Computed values

Crystal, Space group, Method, Bulk modulus [GPa]
Y4Os2Ni2SiGe7, No. 8, PET-OMat-S (machine-learned potential), 98
SrIrSi, No. 198, PET-MAD-S 1.6 (machine-learned potential), 98
Co2PdNi2, No. 139, MACE-MPA-0 (machine-learned potential), 199
Sr3Ca3Sn2Si, No. 190, PET-MAD-S 1.6 (machine-learned potential), 32
Zr6CN3, No. 5, PBEsol, 187
CaLaInGa, F-43m, MACE-MPA-0 (machine-learned potential), 42
SnGe4Si, No. 8, SevenNet-l3i5 (machine-learned potential), 65
VCd3Ga3, No. 166, r²SCAN, 86
Y3Pt2AgIn3, No. 189, PBEsol, 101
Ti5Ir6Zn, No. 71, PBEsol, 245
Mg2MnNi3, P63/mmc, PBEsol, 125
TaPO5, No. 129, MACE-MPA-0 (machine-learned potential), 121